DFT results

orthorhombic PtW (space group Pmma) was studied in r2SCAN, where its density equals 20.63 g/cm³, its cohesive energy equals 7.07 eV/atom and its states at Fermi level equals 0.595 per eV per atom.

Within r2SCAN+rVV10, tetragonal Br$_4$Ge$_2$ITl (space group I4/mcm) is found to have a net moment of 0.00 μB/atom.

rhombohedral AgF$_6$Na$_2$Tl (space group R3) was studied in r2SCAN, where its electronic permittivity by r2SCAN equals 2.39.

orthorhombic Be$_4$Se$_5$Zn (space group Imm2) (temperature: 300, bands: hse06, carriers: holes, doping: 19) was studied in AMSET (r2SCAN's bands fitted to HSE06's, with spin-orbit coupling), where its mobility of holes at 300 K by AMSET equals 106 cm²/(V s), its mobility of holes at 300 K by AMSET along the second-best axis equals 74 cm²/(V s), its share of polar phonons in the pure crystal's scattering of holes at 300 K equals 88 %, its rate at which polar phonons scatter holes in the pure crystal at 300 K equals 27.4 per ps, its mobility with 10¹⁹ holes per cm³ at 300 K by AMSET equals 54 cm²/(V s) and its conductivity with 10¹⁹ holes per cm³ at 300 K by AMSET equals 87 S/cm.

Within HSE06, orthorhombic AuGe$_4$K$_3$ (space group Pmmn) is found to have a computed band gap of 1.21 eV.

Within phonons alone in PBEsol, at 300 K, tetragonal CaCdN (space group P4/nmm) is found to have a mean free path of electrons at 300 K of 10.5 nm.

Mg3CdTa2O9 (space group P3c1) was studied in r2SCAN, where its net moment equals 0.00 μB/atom.

orthorhombic Cl$_4$Cs$_2$SeZr (space group Cmcm) was studied in r2SCAN, where its net moment equals 0.00 μB/atom.

Within r2SCAN+rVV10, η-Cu2In (space group P63/mmc) is found to have a density of 9.14 g/cm³, an energy above competing phases of 105 meV/atom, a cohesive energy of 3.58 eV/atom and a states at Fermi level of 0.18 per eV per atom.

Within r2SCAN, averaged at 300 K, PbGeO3 (space group R-3) is found to have a mean hole mass of 0.95 mₑ.

Within HSE06+D3, trigonal BaGe$_2$K$_2$O$_{12}$Te$_2$ (space group P$\bar{3}$) is found to have a computed least direct gap of 5.30 eV, a density of 4.92 g/cm³ and an energy above competing phases of 74 meV/atom.

Within HSE06, KVW2O9 (space group Cmm2) is found to have a computed band gap of 3.39 eV.

tetragonal Cs$_3$F$_5$Pd (space group P4/mmm) was studied in r2SCAN+rVV10, where its net moment equals 0.00 μB/atom.

monoclinic BrF$_2$RbSn (space group P2$_1$/m) was studied in r2SCAN+rVV10, where its energy of formation equals -2.23 eV/atom.

Cs2PbF4 (space group Aea2) was studied in r2SCAN, where its electronic permittivity equals 2.51, its lowest optical vibration at Γ equals 32 cm⁻¹, its highest vibration at Γ, with the longitudinal shift equals 408 cm⁻¹ and its mean frequency of the polar vibrations equals 96 cm⁻¹.

K2BeSiO4 (space group I-4) was studied in r2SCAN, where its net moment equals 0.00 μB/atom.

Within r2SCAN, spinel MgIn2O4 (space group Fd-3m) is found to have a volume of 12.8 Å³/atom.

Within r2SCAN, rhombohedral C$_2$Na$_2$O$_6$Sr (space group R3) (remark: without LO-TO splitting) is found to have a top optical phonon of 1462 cm-1.

Within HSE06, trigonal O$_3$SeTl$_2$ (space group P321) is found to have a computed least direct gap of 3.44 eV.

Within HSE06 with spin-orbit coupling, Li2PdI6 (space group C2/m) is found to have an excess of the least direct gap over the band gap by HSE06 with spin-orbit coupling of 0.19 eV and a narrowing of HSE06's band gap by spin-orbit coupling of 0.10 eV.

rhombohedral ISeTl$_3$ (space group R$\bar{3}$) was studied in HSE06, where its computed band gap equals 1.34 eV.

tetragonal BeCaIr$_2$Si (space group I4mm) was studied in PBEsol, where its volume equals 15.7 Å³/atom.

Within HSE06, rhombohedral Ca$_2$NaSb (space group R$\bar{3}$m) is found to have a volume of 40.4 Å³/atom.

Within PBEsol, trigonal Ba$_2$H$_6$NaTc (space group P$\bar{3}$m1) is found to have a net moment of 0.00 μB/atom.